DFT results

rev-vdW-DF2 run on 3R-MoS2 (R3m), sheet, 3 layers finished: hole eff. mass (directional harmonic avg.) = 0.868 m0
PBE run on orthorhombic GaAlP2 (Pmn21, No. 31), neutral V_Ga defect, 32-atom cell finished: average outward breathing displacement of the defect's nearest neighbours = -0.062 Å, largest displacement of a host atom = 0.073 Å